GW (G0W0 from PBE) run on cubic GaP finished: calculated band gap = 2.20 eV [observed: band gap = 2.24 eV (p-type)]
PBE run on BiSbSe2Te, sheet, +1% biaxial strain in its plane (remark: without LO-TO splitting) finished: highest Γ-point phonon frequency = 175 1/cm